Calculated properties

| Compound | Case | Functional | Remark | Isotropic ¹⁷⁵Lu hyperfine coupling a [MHz] | Axial ¹⁷⁵Lu hyperfine coupling b (A∥ = a + 2b) [MHz] |
|---|---|---|---|---|---|
| baddeleyite-type hafnium dioxide | Ti_Hf–Lu_Hf complex, charge +2, spin 3/2, about C1 symmetry, nucleus: Lu with 7 O at 2.14 to 2.29 Å, part of the defect, 3.89 Å from the atom with the most spin | DD-PBE0 on HSE06 geometries | the isotropic part lacks core polarization | -12.8 | -0.35 |